First-principles data

[r2SCAN] Ti13N16 in #217: formation energy = -1.75 eV/atom
[r2SCAN] SnNi in #191: calculated density = 8.64 g/cm³, formation energy with respect to competing phases = 38 meV/atom, cohesive energy of the solid = 4.13 eV/atom, density of states at the Fermi level = 0.61 per eV per atom
[r²SCAN with independent particles and HSE06's gap] KTaMoO6 in Cc, gap: HSE06, wavelength: 589, thickness: 500: polarization-dependent absorption edge shift = 0.04 eV, α at λ = 589 nm = 0.00 per μm, maximum theoretical power conversion efficiency (PCE) of a solar absorber layer 500 nm thick = 0.0 %, high-frequency dielectric constant ε∞ in the independent-particle approximation = 3.94, Abbe coefficient = 20.6
[r2SCAN] orthorhombic antiperovskite Ca3GeO(001) surface in #62: surface energy σ = 0.83 J m⁻²
[r2SCAN] Mg12Hf11CrB47C in Cm: incompressibility = 187 GPa
[PBEsol] Sn2Pd4K2Cs in #42: calculated density = 4.58 g/cm³, formation energy with respect to competing phases = 49 meV/atom, density of states at the Fermi level = 0.63 per eV per atom
[r2SCAN] GaMg4AgY3K3Se3S9 in #1: formation energy = -1.71 eV/atom
[r²SCAN+rVV10] AgSr2AsI2 in #194: magnetic moment = 0.00 Bohr magnetons per atom
[LDA] Ta2Sc6C7 in #225 (remark: the magnetic order is undecided): magnetic moment = 0.05 Bohr magnetons per atom
[r2SCAN] SnBe2SiN4 in #82: cell volume per atom = 9.6 Å^3/atom
[r²SCAN+U] LiTiO(PO4) in Pnma: calculated density = 3.22 g/cm³
[r2SCAN] Co5Mg2SiB2 in #127: incompressibility = 209 GPa